| formula | symmetry | case | functional | remark | result |
|---|---|---|---|---|---|
| NbReS4 | P-6m2 | - | LDA | doubtful: it includes the strain energy of another functional's geometry | formation energy -0.88 eV/atom |
| Rb4HgP2 | R-3m | - | GGA-PBEsol | - | density 3.686 g/cm³; mean distance to the nearest neighbour 2.974 Å; lattice constant a 5.857 Å; lattice constant c 27.50 Å; mean distance from the Rb site to its first shell of neighbours 3.749 Å |
| GeSiO4 | F-43m | at 5 GPa | rigid-ion Morse (force field) | without LO-TO splitting | highest zone-center phonon frequency 1178 cm-1 |
| In2AlP3 | P3m1, #156 | - | GGA-PBE | - | volume 24.4 Å³/atom |